DFT results

Σ = 11 (332) symmetrical tilt boundary about [1-10] in f.c.c. copper by RPBE (remark: the same calculation in r2SCAN missed its lab check) → grain boundary energy per unit area 0.631 J/m2
the (10-13) twin boundary in WC-type TaN by PBEsol (remark: not checked against measurements) → grain boundary energy per unit area 2.233 J/m2
the (22-43)[1-100] symmetric tilt grain boundary in hcp Hf by RPBE (remark: the same calculation in r2SCAN missed its lab check) → grain boundary energy per unit area 0.810 J/m2
Σ3 (111)[1-10] symmetric tilt grain boundary in bcc Nb by RPBE (remark: the same calculation in r2SCAN missed its lab check; a lower structure of the clean boundary exists) → grain boundary energy per unit area 1.299 J/m2
Σ3 (111)/(111)[1-10] symmetric tilt GB of fcc Al by PBEsol (remark: the same calculation in r2SCAN missed its lab check; sensitive to the k-points) → grain boundary energy per unit area 0.056 J/m2
Σ59 (553)[1-10] symmetric tilt grain boundary in CsCl-type NiAl by RPBE (remark: not checked against measurements) → grain boundary energy per unit area 0.906 J/m2
Σ37 (610)[001] symmetric tilt grain boundary in rock-salt MgO by PBEsol (remark: not checked against measurements) → grain boundary energy per unit area 1.549 J/m2
Σ = 33 (441) symmetric tilt boundary about the [1-10] axis in fcc Au by PBEsol (remark: the same calculation in r2SCAN missed its lab check) → grain boundary energy per unit area 0.480 J/m2
[001] symmetric tilt GB Σ13(510) of fcc-Ag by PBEsol (remark: the same calculation in r2SCAN missed its lab check) → grain boundary energy per unit area 0.650 J/m2
the (11-28)[1-100] symmetric tilt grain boundary in hcp Zr by PBEsol (remark: the same calculation in r2SCAN missed its lab check; may depend on the cell's size; the boundary is a wide layer) → grain boundary energy per unit area 0.614 J/m2
Σ3 [1-10] asymmetric tilt grain boundary with boundary planes (77-2) and (1 1 10) in bcc W by PBEsol (remark: the same calculation in r2SCAN missed its lab check) → grain boundary energy per unit area 1.860 J/m2
asymmetric 8.2° tilt grain boundary about [0001], (1 -2 1 0)/(3 -8 5 0) in hcp Ru by RPBE (remark: not checked against measurements; a lower structure may exist) → grain boundary energy per unit area 1.33 J/m2